r²SCAN+rVV10 predicts that the reaction Si-Si + HCl → Si-Cl + H-Si of one molecule with one Si-Si bond in amorphous SiC:H with a hydrogen content of 42 at.% (simulation cell Si40C44H60) (at one 2.4 Å bond picked as typical, with the attacked Si bonded to 1 H, 1 C and 2 Si, and the leaving Si to 3 C and 1 Si at angles of 89°, 111° and 119° to the bond, at the transition state) (remark: the glass is a bond-switching model; other bonds change too; the highest of 2 saddles) has a wavenumber of the imaginary mode with the remaining glass immobilised of 25 cm^-1, an attacked silicon to leaving silicon distance of 3.12 angstrom, a Si(attacked)–Cl(molecule) distance of 2.74 angstrom, a d(Cl_molecule–H_transferred) of 2.67 angstrom and an interatomic distance between the departing Si and the migrating H of 1.72 angstrom.
r²SCAN+rVV10 gives the reaction Si-C + HBr → Si-Br + H-C of one molecule with one Si-C bond in amorphous SiCN:H with a hydrogen content of 39 at.% (simulation cell Si36N22C28H54) (at one 1.89 Å bond picked for a low transition state, with the attacked Si bonded to 1 H, 2 N and 1 C, and the leaving C to 1 H and 3 Si at angles of 99°, 112° and 124° to the bond, at the transition state) (remark: the glass is a bond-switching model; the highest of 2 saddles) a wavenumber of the imaginary mode with the remaining glass immobilised of 1005 cm^-1, an interatomic distance from the attacked Si center to the leaving-group C of 2.02 angstrom, a Si(attacked)–Br(molecule) distance of 3.36 angstrom, a d(Br_molecule–H_transferred) of 1.76 angstrom and an interatomic distance between the departing C and the migrating H of 1.49 angstrom.
r²SCAN+rVV10 predicts that the reaction Si-O + CH3OH → Si-OCH3 + H-O of one molecule with one Si-O bond in organosilicate glass (SiCOH) with two methyl groups to three Si (modelled as Si27C18O45H54) (at one 1.62 Å bond picked as typical, with the attacked Si bonded to 4 O, and the leaving O to 2 Si at an angle of 145° to the bond, at the transition state) (remark: the glass is a bond-switching model) has a wavenumber of the imaginary mode with the remaining glass immobilised of 280 cm^-1, an interatomic distance from the attacked Si center to the leaving-group O of 2.00 angstrom, a Si(attacked)–O(molecule) distance of 1.80 angstrom, a d(O_molecule–H_transferred) of 1.36 angstrom and an interatomic distance between the departing O and the migrating H of 1.08 angstrom.
r²SCAN+rVV10 predicts that the reaction Si-H + HF → Si-F + H2 of one molecule with one Si-H bond in amorphous Si44N62H26 (a model of SiN:H at 20 at.% H concentration) (at one 1.47 Å bond picked as typical, with the attacked Si bonded to H at 1.47, N at 1.74, N at 1.75 and N at 1.77 Å, and the leaving H to 1 Si, at the transition state) (remark: the glass is a bond-switching model) has a wavenumber of the imaginary mode with the remaining glass immobilised of 573 cm^-1, an interatomic distance from the attacked Si center to the leaving-group H of 1.72 angstrom, a Si(attacked)–F(molecule) distance of 2.18 angstrom, a d(F_molecule–H_transferred) of 1.35 angstrom and an interatomic distance from the departing H to the transferring H of 0.85 angstrom.